DFT results

O_i near the m-HfO2(001)/a-SiO2 interface, 0.3 Å into the monoclinic HfO2 from interface 2, bonded to 2 O at charge +2, bonded to 2 Hf + 1 Si at charge -2; TASK (remark: one site in one model; shallow levels aren't counted; the defect moves or rebonds away from this site; its depth differs with its charge); thermodynamically stable charge state at E_F = E_VBM of monoclinic HfO2 1 e; stable charge state for a Fermi level at the conduction band bottom of monoclinic HfO2 -2 e
polar orthorhombic HfO2 (#29), Y–Zr complex (Y_Hf–Zr_Hf), charge +1, spin 1, about C1 symmetry, nucleus: O with 2 Hf at 2.10 to 2.14 Å, 1 O at 2.31 Å and 1 Y at 2.37 Å, 4.39 Å from the atom with the most spin; HSE06 (remark: the electron may be partly the host's own); site-projected net spin of p character (PAW sphere) 0.491 electrons
ZrN (#225), Ar interstitial defect (Ar_i), Ar kicks one N atom off its site and occupies it, Ar pressure of 1 bar, assuming no compound formation; RPBE on rescaled r2SCAN geometries (remark: not checked against measurements; the small cell strains the interstitial, raising its energy); log10 of the argon solubility (atoms per host atom) at 100 °C -177.4; log10 of the argon solubility (atoms per host atom) at 400 °C -101.2; log10 of the argon solubility (atoms per host atom) at 800 °C -65.9
NH2 adsorption complex on hydroxylated m-ZrO2(-111) (2.3 terminal OH/nm², 2.3 bridging OH/nm², 2.3 H2O/nm²), coverage 0.75 × 10¹⁴ cm⁻², molecular state; r2SCAN+rVV10 (remark: not checked against measurements); energy of adsorption, negative when adsorption is favorable -1.08 eV
α-quartz SiO2(10-10) with 7.6 vicinal silanols per nm², Zr atom (bonded to 4 Cl, and to O of the surface) of intact adsorbed ZrCl4, coverage 0.76 per nm²; r2SCAN on r2SCAN+rVV10 geometries; Bader charge on Zr in the ground state 2.40 e; atoms-in-molecules (AIM) charge on Zr with the core vacancy present and its charge counted 2.34 e; screening electrons gained by the adsorbate with the core hole (Bader count, which overstates charge transfer) 0.13
Si on N's site near the interface of Si3N4 on the polar faces of GaN, 3.9 Å into the GaN from interface 1, the Ga face, (0001), of GaN against Si3N4; HSE06 (remark: one site in one model; includes a wider rearrangement of the stack; this method missed its lab check); E(+3/+2) − E_V, with E_V of GaN 2.26 eV; E(+2/-1) − E_V, with E_V of GaN 2.33 eV
amorphous In-Ga-Zn oxide (In:Ga:Zn = 4:1:1), Zn atom (bonded to 5 O; 2.97 Å from the defect) at interstitial H (charge -1; as H on metal; nearest metals In at 1.8 Å, In at 2.1 Å, Zn at 3.0 Å, In at 3.1 Å and In at 3.4 Å); LAK on r2SCAN geometries (remark: such values missed their lab check; a learned potential made the glass; usually not the lowest form at this charge); C_Q(⁶⁷Zn) 21.1 MHz
Ta3N5 in non-crystalline form, reaction Ta-N + H2 → Ta-H + H-N of one molecule with one Ta-N bond, a single bond of length 2.2 Å selected for low TS energy, target Ta bound to 6 N, departing N bound to 4 Ta at 96°, 98° and 160° from the bond; PBE0-D3(BJ) on r2SCAN+rVV10 geometries (remark: a learned potential made the glass); theoretical band gap E_g at Γ of the pristine host (no molecule present) 2.97 eV; theoretical E_g(Γ) of the cell in the reactant complex 2.99 eV
Ta(CH3OH)(CH3O)3(NH2)* dissociation into Ta(CH3O)3(NH2)* + CH3OH* on the nitrogen-terminated (10-11) surface of ε-TaN; r2SCAN+rVV10//rev-vdW-DF2 (remark: this method puts whole depositions too far uphill); reaction energy relative to isolated adsorbed species, without coadsorbate interactions -0.90 eV
NiAl (#221), Cr diffusing by the vacancy mechanism, replacing nickel, with a nickel-site vacancy as its partner; r2SCAN (remark: this method missed its lab check; an upper bound); activation energy for diffusion with a frozen-in vacancy concentration 2.79 eV
polar orthorhombic (Pca21) HfO2 with Ca on 3.12% of the cation sites, compensating vacancies on 1.56% of the O sites and uncompensated vacancies on 3.12% of the O sites, stress-free, one quasi-random Hf31CaO61 cell, uniform polarization reversal with oxygen crossing the cation planes, through Pbcm; r2SCAN+rVV10 (remark: this method missed its lab check; real films switch at far lower fields); E_c (intrinsic, max. path slope, forward) 17.3 MV/cm; backward intrinsic coercive field (maximum-slope estimate from the switching path) 16.8 MV/cm
amorphous GaZnO_x (Ga/Zn = 5/1), Zn atom (bonded to 4 O and 1 H; to 5 O without the defect; 2.02 Å from the defect) at interstitial H (charge -1; as H on metal; nearest metals Ga at 1.5 Å, Zn at 2.0 Å, Ga at 3.0 Å, Ga at 3.3 Å and Ga at 3.3 Å); r2SCAN (remark: such values missed their lab check; a learned potential made the glass; usually not the lowest form at this charge; includes a lasting rearrangement of the glass); C_Q(⁶⁷Zn) -18.5 MHz; EFG asymmetry parameter η 0.61